DFT results

Calculations on the reaction SiH4(g) + Cl* → SiH3* + HCl(g) (exchange with a surface group; the two bonds swap partners) at a surface Si atom that is rebonded to a step on Si(001)-(2×1)-Cl surface with SB steps (rebonded) (4.73 nm² supercell) with r2SCAN+rVV10 yield a ΔE_ZPE of the intrinsic activation barrier (adsorbed state → TS) of -0.08 eV, a ZPE correction to the transition state energy, referenced to the separated reactants of -0.03 eV, a ZPE correction to the adsorption energy of the unreacted adsorbed state of 0.05 eV and a ΔE_ZPE of the overall reaction, from separated reactants to separated products of -0.02 eV.